[HSE06] In4AlN3As2 in Cm, #8: computed band gap = 0.00 eV
[HSE06] Au6NiBi in P4/mmm: computed band gap = 0.00 eV